Computed values

## TiNbVW in F-43m
AM05 results
lowest zone-center optical phonon frequency (negative if imaginary): 171.0 cm^-1

## beta-SeO2 in Pmc21, +1.6% biaxial strain in the (001) plane, other dimensions held
r2SCAN+D3(BJ) results
lowest zone-center optical phonon frequency (negative if imaginary): 40.31 cm^-1

## stannite Cu2CdSnS4 in I-42m, +1.2% uniaxial strain along [100]
DFT-r2SCAN results
lowest zone-center optical phonon frequency (negative if imaginary): 59.89 cm^-1

## CuAu-ordered CuInS2 in P-4m2, tetragonal, biaxially strained by +3% in the (110) plane
SevenNet-l3i5+D3(BJ) (machine-learned potential) results
lowest zone-center optical phonon frequency (negative if imaginary): 60.54 cm^-1